DFT results

monoclinic SmLaNBr3 [C2/m, No. 12] by r²SCAN+rVV10 → NN Sm–N separation 2.30 Å, NN La–N separation 2.45 Å, NN Sm–Br separation 2.95 Å, NN La–Br separation 3.04 Å
TiSnSe4 [C2/m] by r²SCAN+rVV10 → NN Ti–Se separation 2.58 Å, NN Sn–Se separation 2.68 Å
Co2SiO4 [Pnma] by r²SCAN+U → NN Si–O separation 1.62 Å, NN Co–O separation 2.05 Å
monoclinic ZrTe2S [P2_1/m, No. 11] by r²SCAN+rVV10 → NN Zr–S separation 2.58 Å, dNN(Te–Te) 2.77 Å
AlZr2C MAX phase by r2SCAN → NN Zr–C separation 2.30 Å, NN Zr–Al separation 3.06 Å
hexagonal Ni2PTe2 [P6_3/mmc, No. 194] by r²SCAN+rVV10 → dNN(Ni–Ni) 2.36 Å, NN Ni–P separation 2.37 Å, NN Ni–Te separation 2.53 Å
thortveitite (Sc2Si2O7) [C2/m] by r2SCAN → NN Si–O separation 1.61 Å, NN Sc–O separation 2.09 Å
orthorhombic KHg2SO3Cl3 [Cmc2_1, No. 36] by r²SCAN+rVV10 → NN S–O separation 1.46 Å, NN Hg–Cl separation 2.32 Å, NN Hg–S separation 2.39 Å, NN K–O separation 2.61 Å